vitreous InGaZnO₄, reaction In-O + NH3 → In-NH2 + H-O of one molecule with one In-O bond, single 2.12 Å bond chosen for a low TS, attacked In in InO_6 coordination, leaving O in OZn_1In_2 coordination with angles of 116° and 138° to the bond, in the product / r²SCAN+rVV10 (remark: a learned potential made the glass; other bonds change too) / Bader effective charge of the In being attacked: 1.92 e / atoms-in-molecules (AIM) net charge of the leaving oxygen: -1.29 e / atoms-in-molecules (AIM) net charge of the molecule's nitrogen: -1.36 e / transferred-H Bader charge: 0.61 e